{"formula": "isolated Rh adatom on a monolayer of Ru grown pseudomorphically on Rh(111)", "xc": "transition-state theory on r2SCAN+rVV10 with PBEsol's prefactor", "remark": "not checked against measurements; the program warned about an electronic state; the slab's magnetism may be an artefact; the added element's arrangement is assumed", "hop frequency per pathway in the easiest direction at 25 °C [s⁻¹]": 1.3e+06, "hop frequency per pathway in the easiest direction at 100 °C [s⁻¹]": 2.4e+07, "hop frequency per pathway in the easiest direction at 250 °C [s⁻¹]": 6.9e+08, "hop frequency per pathway in the easiest direction at 400 °C [s⁻¹]": 4.5e+09}
{"formula": "a-InGaZnO4", "case": "O atom (bonded to 1 In and 2 Ga; 1.70 Å from the defect) at interstitial H (charge +1; as a hydroxyl; nearest metals Ga at 2.5 Å, Zn at 2.5 Å, Zn at 2.7 Å, Ga at 2.8 Å and Ga at 3.0 Å)", "xc": "LAK on r2SCAN geometries", "remark": "such values missed their lab check; a learned potential made the glass; includes a lasting rearrangement of the glass", "¹⁷O quadrupolar coupling constant C_Q [MHz]": -4.51}
{"formula": "F⁻ attack on a VO(OH)2-OVO(OH)2 cluster representing V2O5 with V–O bond rupture in aqueous medium", "case": "3 extra explicit H2O, [etchant] = 1 M, incoming ligand coordinates to the metal first", "xc": "ωB97M-V/C-PCM//B3LYP-D4", "remark": "this method missed its lab check; in ωB97M-V/SMD it lies below a neighboring minimum, so is no barrier from that side; includes the metal's uptake of water; the metal may hold too few waters; forms with a further bridge, which can be much lower, were left out", "free energy at 25 °C of the second activated complex (2 hydrogen transfers) relative to the sum of the individual reactant free energies [kJ mol⁻¹]": 4.1}
{"formula": "the gas-phase ion-pair formation e⁻ + SiEtCl3 → SiCl3⁻ + C2H5⁺ + e⁻", "xc": "CCSD(T)//ωB97X-D3(BJ)", "remark": "not checked against measurements", "thermodynamic threshold energy at 0 K [eV]": 9.08}